Q: What does scalar-relativistic r²SCAN give for an isolated system of one neutral beryllium atom and one neutral ruthenium atom (lowest electronic state found, the interaction energy over the bare nuclei's repulsion) (remark: not checked against measurements)?
A: The screening function of the repulsive pair potential at 0.9 Å is 0.0165, the screening function of the repulsive pair potential at 1 Å is 0.0110, the screening function of the repulsive pair potential at 1.1 Å is 0.00724, the screening function of the repulsive pair potential at 1.2 Å is 0.00463, the screening function of the repulsive pair potential at 1.3 Å is 0.00285 and the screening function of the repulsive pair potential at 1.4 Å is 0.00133.

Q: What does scalar-relativistic r²SCAN give for the Xe–Xe pair (neutral atoms, isolated) (lowest electronic state found, the interaction energy over the bare nuclei's repulsion) (remark: this method missed its lab check on noble gases' repulsion below 80 eV)?
A: The screening function of the repulsive pair potential at 3.75 Å is 6.34e-06 and the screening function of the repulsive pair potential at 4 Å is 1.81e-06.

Q: What does scalar-relativistic r²SCAN give for an isolated system of one neutral aluminum atom and one neutral lead atom (lowest electronic state found, the interaction energy over the bare nuclei's repulsion) (remark: not checked against measurements)?
A: The screening function of the repulsive pair potential at 0.6 Å is 0.0349, the screening function of the repulsive pair potential at 0.7 Å is 0.0246, the screening function of the repulsive pair potential at 0.8 Å is 0.0176 and the screening function of the repulsive pair potential at 0.9 Å is 0.0125.

Q: What does scalar-relativistic r²SCAN give for an isolated system of one neutral krypton atom and one neutral zirconium atom (lowest electronic state found, the interaction energy over the bare nuclei's repulsion) (remark: not checked against measurements; r2SCAN's free Zr atom has a configuration that isn't the lowest in CCSD(T))?
A: The screening function of the repulsive pair potential at 2.8 Å is 1.43e-05 and the screening function of the repulsive pair potential at 3 Å is 9.4e-07.

Task: estimate the scalar-relativistic r²SCAN result for an isolated system of one neutral nitrogen atom and one neutral zirconium atom (lowest electronic state found, the interaction energy over the bare nuclei's repulsion) (remark: not checked against measurements; r2SCAN's free Zr atom has a configuration that isn't the lowest in CCSD(T)).
Answer: screening function of the repulsive pair potential at 0.8 Å 0.0229, screening function of the repulsive pair potential at 0.9 Å 0.0145, screening function of the repulsive pair potential at 1 Å 0.00870, screening function of the repulsive pair potential at 1.1 Å 0.00477, screening function of the repulsive pair potential at 1.2 Å 0.00211 and screening function of the repulsive pair potential at 1.3 Å 0.000298

Task: estimate the scalar-relativistic r²SCAN result for an isolated system of one neutral selenium atom and one neutral rubidium atom (lowest electronic state found, the interaction energy over the bare nuclei's repulsion) (remark: not checked against measurements).
Answer: screening function of the repulsive pair potential at 2.2 Å -3.18e-05 and screening function of the repulsive pair potential at 2.4 Å -0.000205

Q: What does scalar-relativistic r²SCAN give for an isolated pair of neutral He and Pb atoms (lowest electronic state found, the interaction energy over the bare nuclei's repulsion) (remark: not checked against measurements; lacks spin-orbit coupling, which matters here)?
A: The screening function of the repulsive pair potential at 0.6 Å is 0.0430, the screening function of the repulsive pair potential at 0.7 Å is 0.0309, the screening function of the repulsive pair potential at 0.8 Å is 0.0225, the screening function of the repulsive pair potential at 0.9 Å is 0.0164, the screening function of the repulsive pair potential at 1 Å is 0.0119 and the screening function of the repulsive pair potential at 1.1 Å is 0.00855.

Task: estimate the scalar-relativistic r²SCAN result for an isolated system of one neutral helium atom and one neutral selenium atom (lowest electronic state found, the interaction energy over the bare nuclei's repulsion) (remark: not checked against measurements).
Answer: screening function of the repulsive pair potential at 0.07 Å 0.589, screening function of the repulsive pair potential at 0.1 Å 0.493, screening function of the repulsive pair potential at 0.125 Å 0.429, screening function of the repulsive pair potential at 0.15 Å 0.374, screening function of the repulsive pair potential at 0.2 Å 0.285 and screening function of the repulsive pair potential at 0.25 Å 0.220

Q: What does scalar-relativistic r²SCAN give for an isolated system of one neutral molybdenum atom and one neutral tin atom (lowest electronic state found, the interaction energy over the bare nuclei's repulsion) (remark: not checked against measurements)?
A: The screening function of the repulsive pair potential at 2.4 Å is -9.4e-05.

Task: estimate the scalar-relativistic r²SCAN result for an isolated pair of neutral Cr and W atoms (lowest electronic state found, the interaction energy over the bare nuclei's repulsion) (remark: not checked against measurements; lacks spin-orbit coupling, which matters here).
Answer: screening function of the repulsive pair potential at 1 Å 0.00472, screening function of the repulsive pair potential at 1.1 Å 0.00298, screening function of the repulsive pair potential at 1.2 Å 0.00182, screening function of the repulsive pair potential at 1.3 Å 0.00104, screening function of the repulsive pair potential at 1.4 Å 0.000540 and screening function of the repulsive pair potential at 1.5 Å 0.000231

Task: estimate the scalar-relativistic r²SCAN result for the As–As pair (neutral atoms, isolated) (lowest electronic state found, the interaction energy over the bare nuclei's repulsion) (remark: not checked against measurements).
Answer: screening function of the repulsive pair potential at 0.25 Å 0.176, screening function of the repulsive pair potential at 0.3 Å 0.137, screening function of the repulsive pair potential at 0.35 Å 0.106, screening function of the repulsive pair potential at 0.4 Å 0.0844, screening function of the repulsive pair potential at 0.45 Å 0.0681 and screening function of the repulsive pair potential at 0.5 Å 0.0550

Task: estimate the scalar-relativistic r²SCAN result for an isolated system of one neutral niobium atom and one neutral rhenium atom (lowest electronic state found, the interaction energy over the bare nuclei's repulsion) (remark: not checked against measurements; lacks spin-orbit coupling, which matters here).
Answer: screening function of the repulsive pair potential at 1.8 Å -0.000128 and screening function of the repulsive pair potential at 2 Å -0.000195

Task: estimate the scalar-relativistic r²SCAN result for an isolated system of one neutral bromine atom and one neutral rubidium atom (lowest electronic state found, the interaction energy over the bare nuclei's repulsion) (remark: not checked against measurements).
Answer: screening function of the repulsive pair potential at 1.3 Å 0.00400, screening function of the repulsive pair potential at 1.4 Å 0.00304, screening function of the repulsive pair potential at 1.5 Å 0.00230, screening function of the repulsive pair potential at 1.6 Å 0.00175, screening function of the repulsive pair potential at 1.8 Å 0.000856 and screening function of the repulsive pair potential at 2 Å 0.000268

Task: estimate the scalar-relativistic r²SCAN result for an isolated pair of neutral H and Cl atoms (lowest electronic state found, the interaction energy over the bare nuclei's repulsion) (remark: not checked against measurements).
Answer: screening function of the repulsive pair potential at 0.05 Å 0.720, screening function of the repulsive pair potential at 0.07 Å 0.646, screening function of the repulsive pair potential at 0.1 Å 0.553, screening function of the repulsive pair potential at 0.125 Å 0.488, screening function of the repulsive pair potential at 0.15 Å 0.433 and screening function of the repulsive pair potential at 0.2 Å 0.349

Task: estimate the scalar-relativistic r²SCAN result for an isolated pair of neutral Ca and Ir atoms (lowest electronic state found, the interaction energy over the bare nuclei's repulsion) (remark: not checked against measurements; lacks spin-orbit coupling, which matters here).
Answer: screening function of the repulsive pair potential at 1 Å 0.00620, screening function of the repulsive pair potential at 1.1 Å 0.00417, screening function of the repulsive pair potential at 1.2 Å 0.00275, screening function of the repulsive pair potential at 1.3 Å 0.00175, screening function of the repulsive pair potential at 1.4 Å 0.00105 and screening function of the repulsive pair potential at 1.5 Å 0.000567

Task: estimate the scalar-relativistic r²SCAN result for an isolated system of one neutral sulfur atom and one neutral selenium atom (lowest electronic state found, the interaction energy over the bare nuclei's repulsion) (remark: not checked against measurements).
Answer: screening function of the repulsive pair potential at 1.1 Å 0.00869, screening function of the repulsive pair potential at 1.2 Å 0.00591, screening function of the repulsive pair potential at 1.3 Å 0.00376, screening function of the repulsive pair potential at 1.4 Å 0.00217, screening function of the repulsive pair potential at 1.5 Å 0.00101 and screening function of the repulsive pair potential at 1.6 Å 0.000191

Q: What does scalar-relativistic r²SCAN give for an isolated system of one neutral beryllium atom and one neutral cobalt atom (lowest electronic state found, the interaction energy over the bare nuclei's repulsion) (remark: not checked against measurements; r2SCAN's free Co atom has a configuration that isn't the lowest in CCSD(T))?
A: The screening function of the repulsive pair potential at 1.2 Å is 0.00379, the screening function of the repulsive pair potential at 1.3 Å is 0.00205, the screening function of the repulsive pair potential at 1.4 Å is 0.000799, the screening function of the repulsive pair potential at 1.5 Å is -8.87e-05 and the screening function of the repulsive pair potential at 1.6 Å is -0.000702.

Task: estimate the scalar-relativistic r²SCAN result for an isolated system of one neutral rubidium atom and one neutral barium atom (lowest electronic state found, the interaction energy over the bare nuclei's repulsion) (remark: not checked against measurements).
Answer: screening function of the repulsive pair potential at 1.4 Å 0.00321, screening function of the repulsive pair potential at 1.5 Å 0.00249, screening function of the repulsive pair potential at 1.6 Å 0.00194, screening function of the repulsive pair potential at 1.8 Å 0.00117, screening function of the repulsive pair potential at 2 Å 0.000718 and screening function of the repulsive pair potential at 2.2 Å 0.000438

Task: estimate the scalar-relativistic r²SCAN result for an isolated system of one neutral iron atom and one neutral hafnium atom (lowest electronic state found, the interaction energy over the bare nuclei's repulsion) (remark: not checked against measurements; lacks spin-orbit coupling, which matters here).
Answer: screening function of the repulsive pair potential at 1.6 Å -6.28e-07 and screening function of the repulsive pair potential at 1.8 Å -0.000147

Task: estimate the scalar-relativistic r²SCAN result for an isolated system of one neutral lithium atom and one neutral bismuth atom (lowest electronic state found, the interaction energy over the bare nuclei's repulsion) (remark: not checked against measurements; lacks spin-orbit coupling, which matters here).
Answer: screening function of the repulsive pair potential at 1.3 Å 0.00499, screening function of the repulsive pair potential at 1.4 Å 0.00380, screening function of the repulsive pair potential at 1.5 Å 0.00292, screening function of the repulsive pair potential at 1.6 Å 0.00212, screening function of the repulsive pair potential at 1.8 Å 0.000930 and screening function of the repulsive pair potential at 2 Å 0.000153

Q: What does scalar-relativistic r²SCAN give for an isolated system of one neutral silver atom and one neutral mercury atom (lowest electronic state found, the interaction energy over the bare nuclei's repulsion) (remark: not checked against measurements)?
A: The screening function of the repulsive pair potential at 0.4 Å is 0.0615, the screening function of the repulsive pair potential at 0.45 Å is 0.0482, the screening function of the repulsive pair potential at 0.5 Å is 0.0385, the screening function of the repulsive pair potential at 0.6 Å is 0.0257, the screening function of the repulsive pair potential at 0.7 Å is 0.0173 and the screening function of the repulsive pair potential at 0.8 Å is 0.0117.

Q: What does scalar-relativistic r²SCAN give for an isolated system of one neutral rhenium atom and one neutral platinum atom (lowest electronic state found, the interaction energy over the bare nuclei's repulsion) (remark: not checked against measurements; lacks spin-orbit coupling, which matters here)?
A: The screening function of the repulsive pair potential at 1.8 Å is 3.74e-05, the screening function of the repulsive pair potential at 2 Å is -6.47e-05 and the screening function of the repulsive pair potential at 2.2 Å is -0.000103.

Q: What does scalar-relativistic r²SCAN give for an isolated system of one neutral potassium atom and one neutral palladium atom (lowest electronic state found, the interaction energy over the bare nuclei's repulsion) (remark: not checked against measurements)?
A: The screening function of the repulsive pair potential at 0.25 Å is 0.182, the screening function of the repulsive pair potential at 0.3 Å is 0.146, the screening function of the repulsive pair potential at 0.35 Å is 0.116, the screening function of the repulsive pair potential at 0.4 Å is 0.0923, the screening function of the repulsive pair potential at 0.45 Å is 0.0748 and the screening function of the repulsive pair potential at 0.5 Å is 0.0615.

Task: estimate the scalar-relativistic r²SCAN result for an isolated system of one neutral germanium atom and one neutral arsenic atom (lowest electronic state found, the interaction energy over the bare nuclei's repulsion) (remark: not checked against measurements).
Answer: screening function of the repulsive pair potential at 2 Å -0.000362